Computed values

Calculations on ScIn3GaN5 (R3m) with DFT (PBEsol) yield a Debye temperature from elastic wave velocities of 407.6 K.

Calculations on TaFeNiAl (F-43m) with DFT (PBEsol) yield a Debye temperature from elastic wave velocities of 362.4 K.